Computed values

PBEsol on HSE06 geometries run on sapphire (Al2O3), Ca on the Al site next to Hf on the Al site, charge +2, spin 1, about C1 symmetry, nucleus: Ca with 6 O at 2.06 to 2.38 Å, part of the defect, 4.13 Å from the atom with the most spin finished: calcium-43 NQCC = 4.21 MHz, Voronoi atomic spin population ρ = 0.032 electrons